Calculations on the reaction Ge-Se + H2O → Ge-OH + H-Se of one molecule with one Ge-Se bond in GeSe (amorphous) (at one 2.47 Å bond picked as typical, with the attacked Ge bonded to 2 Se and 2 Ge, and the leaving Se to 3 Ge at angles of 111° and 116° to the bond, at the transition state) with r2SCAN+rVV10 (remark: a learned potential made the glass) yield an imaginary wavenumber with the rest of the glass held still of 601 cm-1, a distance from the attacked Ge to the leaving Se of 3.38 Å, a distance from the attacked Ge to the molecule's O of 1.89 Å, a distance from the molecule's O to the transferred H of 1.56 Å and a distance from the leaving Se to the transferred H of 1.54 Å.